Formula	Space group	System	Method	Remark	Vertical emission energy if radiative (hole capture at charge -1) [eV]
monoclinic hafnium oxide	P21/c	Ti_{i}, net magnetization 0 μB (q = 0), 1 μB (q = -1)	HSE06	the spin is unsure; a lower electronic state was found; the host also self-traps holes; such energies were too low in their lab check	4.31